amorphous La2O3, Ag on La's site, mean over sites by HSE06 (remark: this method missed its lab check; a learned potential made the glass) => vertical level position in the gap measured from E_V, charge change -1 to 0 0.16 eV, E_CBM − ε_vert(-1→0) 4.62 eV